Q: What does WC give for CsPbI2Br (P4/mmm) (remark: doubtful: it includes the strain energy of another functional's geometry)?
A: The energy relative to the Pmmm structure is 2.15 meV/atom.

Task: estimate the DFT-LDA result for PbTlI2Br (No. 11) (remark: doubtful: it includes the strain energy of another functional's geometry).
Answer: energy relative to the Pmmm structure -28.35 meV/atom

Task: estimate the WC result for D03 AlCu3 (remark: doubtful: it includes the strain energy of another functional's geometry).
Answer: energy relative to the Pmmm structure -29.02 meV/atom